First-principles data

With GGA-PBEsol, we obtain for the band of the symmetric Ru-C stretch of CH bonded to two C and Ru (mixed with the skeletal bend at Ru bonded to seven C and O; one mode per cell) at the reacting site after the step O-H* + RuCpEt(CO)2 → O-Ru(C5H5)(CO)2* + C2H6 on α-cristobalite SiO2(101) with a single-silanol density of 4.9 nm⁻² (computational cell 1.6 nm² in area) (remark: not checked against measurements; the product may have lower forms; less sure, as it couples to atoms that were held) an infrared intensity (per cell, field normal to the surface) of 3.4 km/mol. Calculations on the band of the bend of OH bonded to two Al (the 3rd highest in wavenumber of 4 such; one mode per cell) at the reacting site after the step O-H* + Si(nPr)Cl3 → O-Si(nPr)Cl2* + HCl on (0001)-oriented α-Al2O3 with a hydroxylated surface (15.3 bridging OH sites/nm²) (computational cell 1.4 nm² in area) with rev-vdW-DF2 (remark: not checked against measurements; the product may have lower forms) yield an infrared intensity (per cell, field normal to the surface) of 0.5 km/mol. With rev-vdW-DF2, we obtain for the band of the umbrella of CH3 bonded to Si (3 modes per cell) at the reacting site after the step SiMe3(NMe2) → SiMe3* + NMe2* on bare Cu(110) (1.1 nm² cell) (remark: not checked against measurements; the product may have lower forms) an infrared intensity (per cell, field normal to the surface) of 0.2 km/mol. Calculations on the band of the bend of OH bonded to Ga and In (the higher in wavenumber of 2 such; one mode per cell) at the reacting site after the step O-GaMe2* + H2O → O-GaMe(OH)* + CH4 (earlier: GaMe3 binds at O-H and loses Me as CH4) on amorphous InGaZnO4 with 6.9 OH per nm² (1.2 nm² cell) with rev-vdW-DF2 (remark: not checked against measurements; one small patch, and a learned potential made the glass; the product may have lower forms) yield an infrared intensity (per cell, field normal to the surface) of 7.4 km/mol. Calculations on the band of the Ge-S stretch of S bonded to Ge and Hf (mixed with the Hf-S stretch of S bonded to Ge and Hf; one mode per cell) at the reacting site after the step S-H* + Hf(NMe2)4 → S-Hf(NMe2)3* + HNMe2 on (SH + H)/Ge(100)-(2×1) with one pair on every dimer and all pairs oriented alike along the row (computational cell 1.3 nm² in area) with GGA-PBEsol (remark: not checked against measurements; the product may have lower forms; rough, from few k-points) yield an infrared intensity (per cell, summed over both in-plane directions) of 7.5 km/mol. With GGA-PBEsol, we obtain for the band of the symmetric C-H stretch of CH3 bonded to O (one mode per cell) at the reacting site before the step OMe* → O* + CH3* (earlier: OMe is adsorbed alone) on uncovered (111) face of rhodium (computational cell 1.0 nm² in area) (remark: not checked against measurements) an infrared intensity (per cell, field normal to the surface) of 17 km/mol. With rev-vdW-DF2, we obtain for the band of the Si-N stretch of NH2 bonded to Si (3 modes per cell) at the reacting site before the step N-H* + Si(nPr)(OMe)3 → N-Si(nPr)(OMe)2* + MeOH on β-Si3N4(0001) functionalized with NH2 at 6.0/nm² and NH at 6.0/nm² (computational cell 1.5 nm² in area) (remark: not checked against measurements) an infrared intensity (per cell, field normal to the surface) of 62 km/mol. With GGA-PBEsol, we obtain for the band of the antisymmetric W-O stretch of O bonded to Si and three W (the lower in wavenumber of 2 such; one mode per cell) at the reacting site after the step SiMe3(NMe2) → SiMe3* + NMe2* on W(110) with O occupying threefold hollows at half-monolayer coverage, (2×1) (computational cell 1.1 nm² in area) (remark: not checked against measurements; the product may have lower forms) an infrared intensity (per cell, field normal to the surface) of 0.0 km/mol.